Computed values

phonons alone in r2SCAN, at 300 K run on TiP-type HfP [P63/mmc] finished: 300 K mean free path of conduction electrons = 9.6 nm
phonons alone in PBEsol, at 300 K run on Li2IrPd [P-6m2] finished: 300 K mean free path of conduction electrons = 15.4 nm
phonons alone in PBEsol, at 300 K run on Li2PtH2 [I4/mmm] finished: 300 K mean free path of conduction electrons = 45.8 nm
phonons alone in PBEsol, at 300 K run on Y2BeZn2Si [P3m1] finished: 300 K mean free path of conduction electrons = 6.7 nm
phonons alone in PBEsol, at 300 K run on SrCoRuAs2 [I-4m2] finished: 300 K mean free path of conduction electrons = 5.2 nm
phonons alone in PBEsol, at 300 K run on Sr3Ir4Ge4 [I-43m] finished: 300 K mean free path of conduction electrons = 3.5 nm
phonons alone in PBEsol, at 300 K run on LaRh2B2 [I4/mmm] finished: 300 K mean free path of conduction electrons = 9.2 nm
phonons alone in PBEsol, at 300 K run on LiThSb [P4/nmm] finished: 300 K mean free path of conduction electrons = 4.9 nm